Computed values

formula	space group	theory	result	measured
RbCu2VS4	Ama2	PBE0	E_f -0.97 eV per atom	-
Cs2Hg3S4	Ibam	r2SCAN+rVV10, corrected for spin-orbit coupling	E_f -0.76 eV per atom	-
Na3Li(SO4)2·6H2O	R3c	MS2	cell length a 8.409 Å; c lattice constant 30.158 Å	a = 8.44, c = 30.19 Å
tetragonal BaWO4	-	r2SCAN, harmonic	ω_max(Γ) with LO-TO splitting 938 cm-1	-